First-principles data

- cubic TaW(110) slab (space group Pm-3m, #221), 9.2 Å film: MACE-MPA-0 (machine-learned potential) surface energy σ 2.96 J/m^2
- orthorhombic InAlAsP (space group Pmm2, #25), neutral Li in an interstitial position, 32-atom cell, from the pure elements: GGA-PBE (remark: doubtful: it includes the strain energy of another functional's geometry) formation enthalpy 0.46 eV
- GeAsSe (space group Pnna), sheet, 2 layers: HSEsol ionisation energy 6.21 eV
- fluorite-type AuGa2, neutral antisite Ga on the Au sublattice, 24-atom cell: r2SCAN meta-GGA (remark: doubtful) near-Fermi-level density of states (DOS, window half-width ≈ 0.4 eV) 0.303 states/eV per atom
- PbSnSSe (space group R3m): PET-OMAD-S (machine-learned potential) elastic stiffness constant C44 44.65 GPa, ν (Hill average) 0.298, longitudinal sound speed in the polycrystalline material 3.497 km/s, transverse acoustic velocity v_T in polycrystalline form 1.877 km/s, Debye temperature Θ_D from the average sound velocity 210.7 K
- rhombohedral ScSbSeTe2 (space group R3m, #160), 2D slab, 2 layers: PBE+D3(BJ) (remark: doubtful) near-Fermi-level density of states (DOS, window half-width ≈ 0.2 eV) 0.207 states/eV per atom
- trigonal In2GaSb3(11-20) slab (space group P3m1, #156), 9.0 Å film: GGA-PBEsol ionisation energy 4.59 eV
- defect chalcopyrite HgGa2Se4, Cd substituting for Ga (site 2 of 2), 1 in 10: GGA-PBEsol lattice constant a 5.701 Å, c-axis lattice parameter 10.97 Å, mean dopant-site bond length (CN = 4) 2.629 Å, lattice volume change on a per-atom basis -0.089 %